Computed values

## diamond cubic Si (Fd-3m), Pd on Si's site next to interstitial H, charge 0, spin 1/2, about C1 symmetry, nucleus: Pd with 1 H at 1.66 Å and 4 Si at 2.33 to 2.44 Å, part of the defect, 2.41 Å from the atom with the most spin
PBEsol on HSE06 geometries results
remark: transition-metal guests' couplings missed their lab check; the orbital term is left out, and may be large
isotropic ¹⁰⁵Pd hyperfine coupling a: -1.21 MHz
anisotropic hyperfine parameter b for ¹⁰⁵Pd (A∥ = a + 2b): -17.8 MHz